Computed values

LAK predicts that the (100) surface of MgHg2Te3 (Imm2) (9.2 Å film) has an E_vac − E_CBM of 3.89 eV.
WC predicts that the (001) surface plane of CoPTe (P213) (film thickness 11.5 Å) has an E_vac − E_CBM of 4.67 eV.
PBEsol predicts that the (100) surface plane of ZnNaRbS2 (C2/c) (film thickness 10.1 Å) has an E_vac − E_CBM of 3.19 eV.
HSE06 gives the (100) surface of K2HgGeSe4 (I-42m) (4.0 Å film) an E_vac − E_CBM of 3.08 eV.
HSE12 gives the (010) surface of Cd2HgTe3 (Imm2) (13.8 Å film) an E_vac − E_CBM of 3.89 eV.
HSE06 gives the (101) surface plane of ordered In0.5Ga0.5Te (I4/mcm) (film thickness 7.8 Å) an E_vac − E_CBM of 3.81 eV.
HISS gives the (10-10) surface plane of TlBaSb (P63mc) (film thickness 12.6 Å) an E_vac − E_CBM of 2.79 eV.
optB88-vdW gives a (100) surface slab of InNa4Br5 (approx. thickness: 14 Å, orientation: {310} (parent cubic basis)) an E_vac − E_CBM of 2.20 eV.
HSE06 gives the (100) surface plane of ZnSrBaP2 (Cmc21) (film thickness 8.5 Å) an E_vac − E_CBM of 2.19 eV.
PBEsol predicts that the (010) surface of Ga5NPAs3 (Cm) (3.8 Å film) has an E_vac − E_CBM of 3.55 eV.
HSE12 gives a 2D slab of GeP (germanium phosphide) (R3m) (1L) an E_vac − E_CBM of 3.99 eV.
HSE12 predicts that the (100) surface plane of AgFeKF6 (C2) (film thickness 11.8 Å) has an E_vac − E_CBM of 6.25 eV.
HISS+SOC gives the (0001) surface plane of Ag2SrS2 (P-3m1) (film thickness 6.9 Å) an E_vac − E_CBM of 2.73 eV.
HSE03 gives the (100) surface plane of InK3Br4 (I4/mmm) (film thickness 13.1 Å) an E_vac − E_CBM of 1.57 eV.
MS2 gives vanadium at the Pt position (next to 3 Se and 3 Te) in a sheet of Pt3Se4Te2 (on 1 of 9 sublattice sites) (remark: doubtful) an E_vac − E_CBM of 4.81 eV.
PBEsol predicts that the (010) surface of Fr4RbBr5 (Immm) (14.5 Å film) has an E_vac − E_CBM of 1.74 eV.